Simulation summary

Task: estimate the hybrid DFT (HSE06) result for W on Ge's site in rutile GeO2 (P42/mnm) (charge +1, spin 1/2, about D2h symmetry, nucleus: Ge with 6 O at 1.85 to 1.92 Å, 2.95 Å from the atom with the most spin, mean of 2 alike) (remark: the sign means little, as η is near 1).
Answer: CQ(⁷³Ge) -19.0 MHz and asymmetry parameter η 0.90